Simulation summary

trigonal tellurium (0001), 8.0 Å thick / LAK (remark: doubtful: it includes the strain energy of another functional's geometry) / surface energy: 0.58 J/m²
quartz (silicon dioxide) (P3_221, trigonal), (0001) surface plane, 11.0 Å thick / RPBE (remark: doubtful: it includes the strain energy of another functional's geometry) / surface energy: 2.07 J/m²; vs experiment: SiO2 (quartz, P3121): mean surface energy = 0.78 J/m² (powder)
rock salt NaCl (1 1 0), 5.9 Å thick / PET-OMat-S (machine-learned potential) / surface energy: 0.33 J/m²; vs experiment: NaCl (Fm-3m): surface energy = 0.3 J/m² (in air, splitting)
TiVO4 (0 1 0) (Cmmm, orthorhombic), 13.1 Å thick / PET-OMat-S (machine-learned potential) / surface energy: 0.42 J/m²
Ba2AgSb (1 1 0) (Fm-3m, cubic), 5.8 Å thick / PET-OMAD-S (machine-learned potential) / surface energy: 0.41 J/m²
Pt2Si (I4/mmm), (100) surface, 7.9 Å film / LDA (remark: doubtful: it includes the strain energy of another functional's geometry) / surface energy: 2.02 J/m²
ordered Mg0.75Zn0.25O (11-20) (R-3m, rhombohedral), 6.0 Å thick / PBEsol / surface energy: 2.07 J/m²
FeNiB2 (0 1 0) (Amm2, orthorhombic), 7.0 Å thick / BLYP (remark: doubtful: it includes the strain energy of another functional's geometry) / surface energy: 2.21 J/m²
CoNiAl2 (Cmcm), (001) surface, 8.2 Å film / PBE / surface energy: 1.70 J/m²
Ta2NbGe4Si2 (0 0 1) (C222, orthorhombic), 13.4 Å thick / PET-OMat-S (machine-learned potential) / surface energy: 1.40 J/m²
CoAg (11-20) (P-6m2, hexagonal), 6.6 Å thick / SevenNet-l3i5 (machine-learned potential) / surface energy: 1.09 J/m²
gallium(III) antimonide (1 0 0) (I-4m2, tetragonal), 10.9 Å thick / PET-OMat-S (machine-learned potential) / surface energy: 0.21 J/m²
rock-salt SnSe (Fm-3m), (110) surface, 14.7 Å film / r2SCAN+rVV10 (remark: doubtful: it includes the strain energy of another functional's geometry) / surface energy: 0.50 J/m²
CoPdNi (11-20) (P3m1, trigonal), 3.9 Å thick / vdW-DF2 (remark: doubtful: it includes the strain energy of another functional's geometry) / surface energy: 1.46 J/m²
CsCl-type caesium iodide (1 1 0) (Pm-3m, cubic), 15.9 Å thick / RPBE+D3(BJ) (remark: doubtful: it includes the strain energy of another functional's geometry) / surface energy: 0.45 J/m²
HfZr2CN2 (0 0 1) (Immm, orthorhombic), 19.6 Å thick / vdW-DF-cx (remark: doubtful: it includes the strain energy of another functional's geometry) / surface energy: 2.82 J/m²
hexagonal germanium oxide (0001), 7.6 Å thick / PBE+D3 (remark: doubtful: it includes the strain energy of another functional's geometry) / surface energy: 1.08 J/m²
BiNbTe4 (Pmn21), (100) surface, 7.6 Å film / PBEsol / surface energy: 0.31 J/m²
wolframite-type scandium orthoniobate (0 0 1) (P2/c, monoclinic), 5.1 Å thick / PBEsol / surface energy: 1.18 J/m²
NaSbTe2 (11-20) (P3m1, trigonal), 7.8 Å thick / PET-OMAD-S (machine-learned potential) (remark: doubtful: the cells may differ in a second way, such as a distortion that only some of them made, so their differences needn't come from the stated change) / surface energy: 0.08 J/m²
CsCl-type iron monoaluminide (1 1 0), 8.1 Å thick / PBEsol (remark: doubtful: it includes the strain energy of another functional's geometry) / surface energy: 2.30 J/m²
trisodium bismuthide (1 1 0) (Fm-3m, cubic), 16.1 Å thick / PBEsol / surface energy: 0.37 J/m²
vanadium(IV) oxide(B), (1 0 0) surface plane, 11.5 Å thick / PBE / surface energy: 0.73 J/m²
rock salt cadmium(II) oxide (0 0 1), 11.8 Å thick / BLYP (remark: doubtful: it includes the strain energy of another functional's geometry) / surface energy: 0.27 J/m²; vs experiment: CdO (Fm-3m): mean surface energy = 0.5 J/m² (rough surface enthalpy from heat of dissolution of powder, heat of solution calorimetry)
CaHfO2F2 (11-20) (R3m, rhombohedral), 5.6 Å thick / SevenNet-0+D3(BJ) (machine-learned potential) / surface energy: 0.91 J/m²
CoNi2Si6 (11-20) (P-3m1, trigonal), 7.5 Å thick / PBE (remark: doubtful: it includes the strain energy of another functional's geometry) / surface energy: 1.36 J/m²
ordered Hf0.5Zr0.5Al3 (1 0 0) (I4mm, tetragonal), 8.0 Å thick / PBEsol / surface energy: 1.87 J/m²
HfSnS4 (1 1 0) (Imma, orthorhombic), 10.2 Å thick / PET-OMAD-S (machine-learned potential) / surface energy: 0.46 J/m²
LiBGeO4 (I-4), (100) surface, 9.1 Å film / PBE / surface energy: 1.43 J/m²
Lu2PBi (11-20) (R-3m, rhombohedral), 4.0 Å thick / PBEsol / surface energy: 1.02 J/m²
AuIn2Sn2 (C2/m), (001) surface, 19.1 Å film / PET-OMAD-S (machine-learned potential) / surface energy: 0.39 J/m²
CuAl3 (R-3m), (010) surface, 5.6 Å film / r2SCAN (remark: doubtful: it includes the strain energy of another functional's geometry) / surface energy: 1.08 J/m²